Computed values

crystal	symmetry	system	theory	remark	result
theta-Al2O3	-	fluorine-for-oxygen substitution complexed with a fluorine-for-oxygen substitution (F_O–F_O), charge +1, spin 1/2, on the O site with 3 Al at a mean 1.83 Å and the O site with 3 Al at a mean 1.79 Å, about C1 symmetry, nucleus: O with 3 Al at 1.75 to 1.86 Å, 3.39 Å from the atom with the most spin	PBEsol on HSE06 geometries	this charge is never the stable one	a_iso(¹⁷O) -69.0 MHz; ¹⁷O anisotropic HFCC A_aniso (A∥ = A_iso + 2A_aniso) -6.41 MHz; ¹⁷O quadrupole coupling constant 2.89 MHz; integrated spin magnetization in the atom's Voronoi volume 0.056 electrons
monoclinic ZrO2	-	nitrogen-for-oxygen substitution complexed with a chlorine-for-oxygen substitution (N_O–Cl_O), charge +3, spin 1/2, on the O site with 3 Zr at a mean 2.09 Å and the O site with 3 Zr at a mean 2.09 Å, about C1 symmetry, nucleus: O with 3 Zr at 2.09 to 2.19 Å, 2.68 Å from the atom with the most spin	PBEsol on HSE06 geometries	-	a_iso(¹⁷O) -1.65 MHz; ¹⁷O anisotropic HFCC A_aniso (A∥ = A_iso + 2A_aniso) -4.49 MHz; ¹⁷O quadrupole coupling constant 0.54 MHz; integrated spin magnetization in the atom's Voronoi volume 0.030 electrons
monoclinic HfO2	P21/c	C on O's site next to La on Hf's site, charge -2, spin 1/2, on the O site with 4 Hf at a mean 2.20 Å, about C1 symmetry, nucleus: O with 4 Hf at 2.09 to 2.34 Å, 2.65 Å from the atom with the most spin	r2SCAN on HSE06 geometries	in a test radical the isotropic part was over 25% off the all-electron value	a_iso(¹⁷O) -21.1 MHz; ¹⁷O anisotropic HFCC A_aniso (A∥ = A_iso + 2A_aniso) -5.01 MHz
argutite (GeO2)	-	gallium-for-germanium substitution complexed with an aluminum-for-germanium substitution (Ga_Ge–Al_Ge), charge 0, spin 1, about Cs symmetry, nucleus: O with 1 Ge at 1.95 Å, 1 Al at 2.00 Å and 1 Ga at 2.06 Å, with the most spin	HSE	-	a_iso(¹⁷O) -27.0 MHz; ¹⁷O anisotropic HFCC A_aniso (A∥ = A_iso + 2A_aniso) -64.2 MHz; ¹⁷O quadrupole coupling constant -12.5 MHz; quadrupole asymmetry parameter 0.28; integrated spin magnetization in the atom's Voronoi volume 0.847 electrons; local s-channel spin population (PAW-sphere projection) 0.013 electrons